Within PBEsol, polar orthorhombic (Pca21) Hf0.5Zr0.5O2 with Y on 6.25% of the cation sites and F on 3.12% of the anion sites (stress-free, one quasi-random Hf15Zr15Y2O62F2 cell, uniform polarization reversal through the tetragonal structure) (remark: not checked against measurements) is found to have a switching barrier of 57.5 meV per formula unit, an energy of the reversed state relative to the start, with the dopants left in place of 11.3 meV per formula unit and a spontaneous polarization (half the charge switched along c) of 50.7 μC/cm².
Within r2SCAN, wurtzite Al0.75Sc0.25N with Ca on 6.25% of the cation sites and compensating vacancies on 2.08% of the N sites (zero pressure, single Al33Sc12Ca3N47 SQS realization, lowest switching path found with all atoms free to move independently, 48 f.u.) (remark: not checked against measurements) is found to have a switching barrier of 62.4 meV per formula unit.
magnesium- and niobium-codoped wurtzite GaN, with 8.33% and 4.17% of cation sites occupied, respectively (zero pressure, single Ga42Mg4Nb2N48 SQS realization, lowest switching path found with all atoms free to move independently, 48 f.u.) was studied in PBEsol (remark: not checked against measurements), where its switching barrier equals 104.2 meV per formula unit.
Sr-doped polar orthorhombic HfO2 (Pca2₁) with Sr on 3.12% of cation sites and charge-compensating vacancies on 1.56% of O sites ((001) film with ε_xx = ε_yy = 0% in the film plane, one Hf31SrO63 SQS supercell, homogeneous reversal, former spacer layers carrying the polarization afterwards and former polar layers acting as spacers) was studied in r2SCAN (remark: not checked against measurements), where its switching barrier equals 46.4 meV per formula unit, its energy of the reversed state relative to the start, with the dopants left in place equals 20.1 meV per formula unit and its spontaneous polarization (half the charge switched along c) equals 47.6 μC/cm².
polar orthorhombic Hf0.5Zr0.5O2 (space group Pca2_1) with 6.25% of the cations replaced by Ca and 12.5% by Nb (zero stress, single Hf13Zr13Nb4Ca2O64 SQS cell, homogeneous polarization switching with polar and spacer layers interchanged) was studied in r2SCAN (remark: not checked against measurements), where its switching barrier equals 47.8 meV per formula unit, its energy of the reversed state relative to the start, with the dopants left in place equals 5.2 meV per formula unit and its spontaneous polarization (half the charge switched along c) equals 51.5 μC/cm².
Ce-alloyed polar Pca2₁ HfO2 with Ce on 6.25% of cation sites (stress-free, single Hf30Ce2O64 special quasirandom structure, collective polarization reversal through the nonpolar tetragonal intermediate) was studied in r2SCAN+rVV10 (remark: not checked against measurements), where its switching barrier equals 72.3 meV per formula unit, its energy of the reversed state relative to the start, with the dopants left in place equals 3.3 meV per formula unit and its spontaneous polarization (half the charge switched along c) equals 51.7 μC/cm².
Within LDA, Ti-alloyed polar Pca2₁ HfO2 with Ti on 6.25% of cation sites ((111) film with ε_xx = ε_yy = +2% in the film plane, one Hf30Ti2O64 SQS supercell, homogeneous reversal, former spacer layers carrying the polarization afterwards and former polar layers acting as spacers) (remark: not checked against measurements) is found to have a switching barrier of 81.3 meV per formula unit, an energy of the reversed state relative to the start, with the dopants left in place of 0.0 meV per formula unit and a spontaneous polarization (half the charge switched along c) of 50.7 μC/cm².
Within LDA, wurtzite AlN with 16.7% Gd on the cation sublattice (uniform switching path through layered-hexagonal, (0001) film, ε_biax = -3%, one quasirandom Al40Gd8N48 cell) (remark: not checked against measurements) is found to have a switching barrier of 568.7 meV per formula unit and an energy of the reversed state relative to the start, with the dopants left in place of 9.0 meV per formula unit.
vacancy-compensated HfO2:Al (space group Pca21, 12.5 at.% Al on a cation basis, 3.12% of O sites empty, dopants filling neighboring cation planes ⊥ c in turn) (zero stress, Hf28Al4O62 supercell, homogeneous switching via Pbcm with O atoms crossing the cation planes) was studied in HSE06 on r2SCAN+rVV10 geometries (remark: not checked against measurements), where its switching barrier equals 145.3 meV per formula unit.
Ba-doped polar orthorhombic HfO2 (Pca2₁) with Ba on 3.12% of cation sites and charge-compensating vacancies on 1.56% of O sites ((001) film with ε_xx = ε_yy = -3% in the film plane, one Hf31BaO63 SQS supercell, homogeneous reversal, former spacer layers carrying the polarization afterwards and former polar layers acting as spacers) was studied in HSE06 on r2SCAN+rVV10 geometries (remark: not checked against measurements), where its switching barrier equals 97.9 meV per formula unit.
Within LDA, Y-doped polar orthorhombic ZrO2 (Pca2₁) with Y on 6.25% of cation sites and charge-compensating vacancies on 1.56% of O sites (zero stress, single Zr30Y2O63 SQS cell, homogeneous polarization switching with polar and spacer layers interchanged) (remark: not checked against measurements) is found to have a switching barrier of 29.3 meV per formula unit, an energy of the reversed state relative to the start, with the dopants left in place of 17.5 meV per formula unit and a spontaneous polarization (half the charge switched along c) of 49.8 μC/cm².
Al-doped polar orthorhombic HfO2 (Pca2₁) with Al on 12.5% of cation sites and charge-compensating vacancies on 3.12% of O sites (zero pressure, single Hf28Al4O62 SQS realization, lowest switching path found with all atoms free to move independently, 32 f.u.) was studied in r2SCAN (remark: not checked against measurements; a more distorted form of the stress-free polar phase is lower), where its switching barrier equals 80.1 meV per formula unit.
Within LDA, wurtzite GaN with B on 8.33% of the cation sites ((0001) film at +3% biaxial strain, one quasi-random Ga44B4N48 cell, uniform polarization reversal through the layered hexagonal structure) (remark: not checked against measurements) is found to have a switching barrier of 392.5 meV per formula unit and an energy of the reversed state relative to the start, with the dopants left in place of 0.0 meV per formula unit.
Within LDA, ZrO2 in the polar orthorhombic Pca2_1 structure with Gd replacing 12.5% and Si replacing 6.25% of the cations, charge-balanced by vacancies on 3.12% of the O sites (zero pressure, single Zr26Gd4Si2O62 SQS realization, lowest switching path found with all atoms free to move independently, 32 f.u.) (remark: not checked against measurements; the polar phase is strongly distorted; may be too low) is found to have a switching barrier of 73.2 meV per formula unit.
ZrO2 in the polar orthorhombic Pca2_1 structure with Al replacing 3.12% and Ga replacing 3.12% of the cations, charge-balanced by vacancies on 1.56% of the O sites (σ = 0, Zr30AlGaO63 SQS (one configuration), homogeneous P reversal through Pbcm, O anions traversing the metal planes) was studied in r2SCAN (remark: not checked against measurements), where its switching barrier equals 135.2 meV per formula unit, its energy of the reversed state relative to the start, with the dopants left in place equals 10.1 meV per formula unit and its spontaneous polarization (half the charge switched along c) equals 73.9 μC/cm².
Ca-doped polar orthorhombic HfO2 (Pca2₁) with Ca on 3.12% of cation sites and charge-compensating vacancies on 1.56% of O sites ((111) film, equibiaxial strain 0%, one SQS realization (Hf31CaO63), lowest unconstrained path found for polarization switching in 32 f.u.) was studied in r2SCAN+rVV10 (remark: not checked against measurements), where its switching barrier equals 52.9 meV per formula unit.
Within r2SCAN+rVV10, wurtzite AlN with 27.1% Sc on the cation sublattice (stress-free, one Al35Sc13N48 SQS, homogeneous ferroelectric reversal along the path through the layered-hexagonal nonpolar reference) (remark: not checked against measurements) is found to have a switching barrier of 107.3 meV per formula unit and an energy of the reversed state relative to the start, with the dopants left in place of 3.0 meV per formula unit.
wurtzite GaN with 41.7% Sc on the cation sublattice ((0001) film, equibiaxial strain +2%, one SQS realization (Ga28Sc20N48), lowest unconstrained path found for polarization switching in 48 f.u.) was studied in r2SCAN+rVV10 (remark: not checked against measurements), where its switching barrier equals 59.9 meV per formula unit.
polar orthorhombic (Pca21) HfO2 with Sn on 18.8% of the cation sites (stress-free, one quasi-random Hf26Sn6O64 cell, uniform polarization reversal with the polar and spacer layers swapping roles) was studied in r2SCAN+rVV10 (remark: not checked against measurements), where its switching barrier equals 27.9 meV per formula unit, its energy of the reversed state relative to the start, with the dopants left in place equals -2.5 meV per formula unit and its spontaneous polarization (half the charge switched along c) equals 46.5 μC/cm².
Within r2SCAN+rVV10, polar orthorhombic HfO2 (space group Pca2_1) with 12.5% of the cations replaced by La and 12.5% by Nb (σ = 0, Hf24La4Nb4O64 SQS (one configuration), homogeneous P reversal through Pbcm, O anions traversing the metal planes) (remark: not checked against measurements) is found to have a switching barrier of 120.3 meV per formula unit, an energy of the reversed state relative to the start, with the dopants left in place of 4.3 meV per formula unit and a spontaneous polarization (half the charge switched along c) of 68.9 μC/cm².
Within r2SCAN+rVV10, polar orthorhombic (Pca2_1) ZrO2, Y on 6.25% of cation sites, compensating O vacancies on 1.56% of O sites, uncompensated O vacancies on 1.56% of O sites (zero pressure, single Zr30Y2O62 SQS realization, lowest switching path found with all atoms free to move independently, 32 f.u.) (remark: not checked against measurements; a path that begins at a vacancy wasn't tried) is found to have a switching barrier of 34.0 meV per formula unit.
Within r2SCAN, Al,F-codoped polar orthorhombic ZrO2 (Pca2₁) with Al on 6.25% of cation sites and F on 3.12% of anion sites (zero stress, single Zr30Al2O62F2 SQS cell, homogeneous polarization switching with polar and spacer layers interchanged) (remark: not checked against measurements) is found to have a switching barrier of 37.4 meV per formula unit, an energy of the reversed state relative to the start, with the dopants left in place of 29.2 meV per formula unit and a spontaneous polarization (half the charge switched along c) of 40.4 μC/cm².
Within r2SCAN, Sc-doped polar orthorhombic ZrO2 (Pca2₁) with Sc on 6.25% of cation sites and charge-compensating vacancies on 1.56% of O sites ((001) film with ε_xx = ε_yy = -1% in the film plane, one Zr30Sc2O63 SQS supercell, all polar units switched together via the tetragonal phase) (remark: not checked against measurements) is found to have a switching barrier of 31.8 meV per formula unit, an energy of the reversed state relative to the start, with the dopants left in place of 4.6 meV per formula unit and a spontaneous polarization (half the charge switched along c) of 51.2 μC/cm².
wurtzite GaN with 25% Yb on the cation sublattice (zero pressure, single Ga36Yb12N48 SQS realization, lowest switching path found with all atoms free to move independently, 48 f.u.) was studied in LDA (remark: not checked against measurements), where its switching barrier equals 85.0 meV per formula unit.
Within HSE06 on r2SCAN+rVV10 geometries, wurtzite GaN with Be on 12.5% of the cation sites and compensating vacancies on 4.17% of the N sites (stress-free, one Ga42Be6N46 SQS, homogeneous ferroelectric reversal along the path through the layered-hexagonal nonpolar reference) (remark: not checked against measurements) is found to have a switching barrier of 450.4 meV per formula unit.
Within HSE06 on r2SCAN+rVV10 geometries, Hf0.5Zr0.5O2 in the polar orthorhombic Pca2_1 structure with La replacing 12.5% and Ge replacing 6.25% of the cations, charge-balanced by vacancies on 3.12% of the O sites (σ = 0, Hf13Zr13La4Ge2O62 SQS (one configuration), homogeneous P reversal through Pbcm, O anions traversing the metal planes) (remark: not checked against measurements; includes an atom's hop to another site) is found to have a switching barrier of 209.8 meV per formula unit.
Within r2SCAN, indium-doped wurtzite AlN (8.33% of cation sites) with dopants filling consecutive basal planes in turn (stress-free Al44In4N48 supercell, lowest-barrier unconstrained polarization reversal pathway found in 48 f.u.) (remark: not checked against measurements) is found to have a switching barrier of 92.9 meV per formula unit.
Gd,F-codoped polar orthorhombic Hf0.5Zr0.5O2 (Pca2₁) with Gd on 6.25% of cation sites and F on 3.12% of anion sites (zero pressure, single Hf15Zr15Gd2O62F2 SQS realization, lowest switching path found with all atoms free to move independently, 32 f.u.) was studied in r2SCAN (remark: not checked against measurements), where its switching barrier equals 51.0 meV per formula unit.
Within PBEsol, Ti-alloyed polar Pca2₁ ZrO2 with Ti on 12.5% of cation sites (zero stress, single Zr28Ti4O64 SQS cell, homogeneous polarization switching with polar and spacer layers interchanged) (remark: not checked against measurements; another path to the same state is lower) is found to have a switching barrier of 62.5 meV per formula unit.
Within r2SCAN, Gd-doped polar orthorhombic ZrO2 (Pca2₁) with Gd on 6.25% of cation sites and charge-compensating vacancies on 1.56% of O sites ((001) film, +3% biaxial strain, Zr30Gd2O63 SQS cell, homogeneous polarization switching via Pbcm with O crossing the cation planes) (remark: not checked against measurements) is found to have a switching barrier of 176.2 meV per formula unit, an energy of the reversed state relative to the start, with the dopants left in place of 12.8 meV per formula unit and a spontaneous polarization (half the charge switched along c) of 75.0 μC/cm².
Within HSE06 on r2SCAN+rVV10 geometries, Ga-doped polar orthorhombic Hf0.5Zr0.5O2 (Pca2₁) with Ga on 6.25% of cation sites and charge-compensating vacancies on 1.56% of O sites ((001) film, equibiaxial strain 0%, one SQS realization (Hf15Zr15Ga2O63), lowest unconstrained path found for polarization switching in 32 f.u.) (remark: not checked against measurements) is found to have a switching barrier of 25.2 meV per formula unit.
Within r2SCAN+rVV10, Ca-doped polar orthorhombic Hf0.5Zr0.5O2 (Pca2₁) with Ca on 3.12% of cation sites and charge-compensating vacancies on 1.56% of O sites ((111) film with ε_xx = ε_yy = -3% in the film plane, one Zr16Hf15CaO63 SQS supercell, all polar units switched together via the tetragonal phase) (remark: not checked against measurements) is found to have a switching barrier of 36.6 meV per formula unit, an energy of the reversed state relative to the start, with the dopants left in place of 28.0 meV per formula unit, a spontaneous polarization (half the charge switched along c) of 51.9 μC/cm² and a spontaneous polarization (normal to the film) of 31.3 μC/cm².